Crystal & Case & Method & Remark & Result \\
\hline
*Al(CH$_{3}$CH(CH$_{2}$)CH$_{3}$)2I → *Al(CH$_{3}$CH(CH$_{2}$)CH$_{3}$)2 + *I on Al$_{3}$Sc(111) (Al/Sc termination) & - & r2SCAN+rVV10//rev-vdW-DF2 & the same calculation in rev-vdW-DF2 missed its lab check; an adsorbate has partly split & forward activation barrier from the adsorbed reactant 0.05 eV \\
the reaction Rh(cod)(Cp)* → Rh(cyclo[CH2CH2CHCHCH2CHCHCH])(Cp)* + H* on Rh(111) precovered with 5.1 O per nm² & 1.57 nm² cell, cod: 1,5-cyclooctadiene & rev-vdW-DF2 & this method missed its lab check on clean surfaces' barriers & forward activation barrier from the adsorbed reactant 0.68 eV; ΔΔE_TS (covered − clean, each vs. gas phase) -0.07 eV \\
reaction Ti(N(CH3)2)Cl* → TiCl* + N(CH3)2* on Si-terminated C54-TiSi2(111) & - & optB88-vdW//rev-vdW-DF2 & the same calculation in rev-vdW-DF2 missed its lab check & forward activation barrier from the adsorbed reactant 0.14 eV \\
the reaction Mo(NH2)Cl* → Mo(HCl)(NH)* on Mo/N-terminated β-Mo2N(001) & - & rev-vdW-DF2 & this method missed its lab check; the program warned about an electronic state & forward activation barrier from the adsorbed reactant 2.69 eV \\
hydrogen transfer from adsorbed BHOCH(CH$_{2}$N(CH$_{3}$)$_{2}$)(CH$_{3}$) to the Ni(111) surface leaving adsorbed BOCH(CH$_{2}$N(CH$_{3}$)$_{2}$)(CH$_{3}$) & - & RPBE//rev-vdW-DF2 & - & forward activation barrier from the adsorbed reactant 0.10 eV \\
reaction Ir(EtCp)(cod)* → Ir(cyclo[CCH2CH2CHCHCH2CH2CH])(EtCp)* + H* on Ir(111) precovered with 1.2 (EtCp) per nm² & 1.61 nm² cell, cod: 1,5-cyclooctadiene & optB88-vdW//rev-vdW-DF2 & the same calculation in rev-vdW-DF2 missed its lab check on clean surfaces' barriers & forward activation barrier from the adsorbed reactant 0.79 eV \\
Ti(NH$_{3}$)F$_{3}$* → Ti(NH$_{2}$)F$_{3}$* + H* on N/Ti-terminated TiN(100) & - & optB88-vdW//rev-vdW-DF2 & the same calculation in rev-vdW-DF2 missed its lab check & forward activation barrier from the adsorbed reactant 0.55 eV \\
reaction Ni(iPr-dad)2* → Ni(CH3CH(CH3)NCHCHNC(CH3)CH3)(iPr-dad)* + H* on Al/Ni-terminated NiAl(110) precovered with 12.2 Al per nm² & 1.64 nm² cell, iPr-dad: 1,4-diisopropyl-1,4-diazabutadiene & r2SCAN+rVV10//rev-vdW-DF2 & the same calculation in rev-vdW-DF2 missed its lab check on clean surfaces' barriers & forward activation barrier from the adsorbed reactant 0.35 eV; E$_{TS}$ − E(gas-phase reactant) -0.89 eV \\
CN* → C* + N* on Mo(110) & - & r2SCAN+rVV10//rev-vdW-DF2 & the same calculation in rev-vdW-DF2 missed its lab check & forward activation barrier from the adsorbed reactant 1.51 eV \\
the reaction CH3C(C)CCH2* → CH3CC* + CH2C* on Ru(0001) & - & optB88-vdW//rev-vdW-DF2 & the same calculation in rev-vdW-DF2 missed its lab check & forward activation barrier from the adsorbed reactant 0.92 eV \\
decomposition of adsorbed BHN(C(CH$_{3}$)(NCH(CH$_{3}$)$_{2}$))(CH(CH$_{3}$)$_{2}$) to adsorbed BN(C(CH$_{3}$)(NCH(CH$_{3}$)$_{2}$))(CH(CH$_{3}$)$_{2}$) and adsorbed H on Co(0001) & - & rev-vdW-DF2 & this method missed its lab check & forward activation barrier from the adsorbed reactant 0.35 eV \\
the reaction CH2CH* → CH2C* + H* on Pt(111) & - & optB88-vdW//rev-vdW-DF2 & the same calculation in rev-vdW-DF2 missed its lab check & forward activation barrier from the adsorbed reactant 0.60 eV \\
the reaction Al(N(CH3)2)2(acac)* → Al(N(CH3)2)(acac)* + N(CH3)2* on Al/Ir-terminated IrAl(110) & acac: acetylacetonate & RPBE//rev-vdW-DF2 & the reactant is unbound in this method, so this means little & forward activation barrier from the adsorbed reactant 0.69 eV \\
the reaction CH2NCH* → CHNCH* + H* on Si-terminated CoSi2(111) & - & r2SCAN+rVV10//rev-vdW-DF2 & the same calculation in rev-vdW-DF2 missed its lab check & forward activation barrier from the adsorbed reactant 0.52 eV \\
the reaction Mo((CH3)3CN)(N(CH3)2)* → Mo(N(CH3)2)* + (CH3)3CN* on Si-terminated Mo3Si(110) & - & RPBE//rev-vdW-DF2 & the barrier may be too low, as DFT didn't follow the whole path & forward activation barrier from the adsorbed reactant 1.13 eV \\
CH$_{2}$NC(CH$_{3}$)NCH* → CHNC(CH$_{3}$)NCH* + H* on Al/Co-terminated CoAl(110) & - & rev-vdW-DF2 & this method missed its lab check & forward activation barrier from the adsorbed reactant 0.28 eV \\
elementary step Ta(CH$_{3}$CH(CH$_{2}$)CH$_{3}$)Cl$_{4}$* → Ta(CH$_{3}$C(CH$_{2}$)CH$_{3}$)Cl$_{4}$* + H* over Al$_{3}$Ta(110) with Al termination & - & RPBE//rev-vdW-DF2 & the barrier may be too low, as DFT didn't follow the whole path & forward activation barrier from the adsorbed reactant 1.05 eV \\
reaction Ta((CH3)3CN)(N(CH3)2)(NH)* → Ta((CH3)3CN)(N(CH3)2)N* + H* on N-terminated ε-TaN(10-11) & - & rev-vdW-DF2 & this method missed its lab check & forward activation barrier from the adsorbed reactant 1.02 eV \\
bond scission of adsorbed NHNH that gives NHN* and H* on tungsten (110) & - & RPBE//rev-vdW-DF2 & - & forward activation barrier from the adsorbed reactant 1.17 eV; E$_{TS}$ − E(gas-phase reactant) -1.78 eV \\
the reaction Rh(acac)3* → Rh(acac)2* + acac* on Si-terminated MnP-type RhSi(011) (axes b < a < c) & acac: acetylacetonate & r2SCAN+rVV10//rev-vdW-DF2 & the same calculation in rev-vdW-DF2 missed its lab check; the path may rise further; only an estimate, as no saddle converged & forward activation barrier from the adsorbed reactant 0.57 eV; E$_{TS}$ − E(gas-phase reactant) -1.53 eV \\
splitting of surface-bound SiI$_{2}$OC(CH$_{3}$)(CHC(CH$_{3}$)(O)) into acac* and SiI$_{2}$* on the Co/Si-terminated (100) facet of CoSi & acac: acetylacetonate & r2SCAN+rVV10//rev-vdW-DF2 & the same calculation in rev-vdW-DF2 missed its lab check; an adsorbate has partly split; the barrier may be too low, as DFT didn't follow the whole path; the slab's lower magnetic state isn't used & forward activation barrier from the adsorbed reactant 0.69 eV \\
CNH$_{2}$(ads) → CNH(ads) + H(ads) on Si-terminated IrSi(011) (axes b < a < c) & - & RPBE//rev-vdW-DF2 & - & forward activation barrier from the adsorbed reactant 1.32 eV \\
the reaction SiClI3* → SiI3* + Cl* on Si-terminated NiSi2(111) & - & RPBE//rev-vdW-DF2 & a lower path, on which other bonds change too, may exist; the reactant is unbound in this method, so this means little & forward activation barrier from the adsorbed reactant 0.71 eV \\
*CH$_{3}$NH decomposition to *CH$_{3}$ + *NH over the Ni/Si-terminated (010) facet of NiSi (lattice constants b < a < c) & - & rev-vdW-DF2 & this method missed its lab check & forward activation barrier from the adsorbed reactant 1.85 eV \\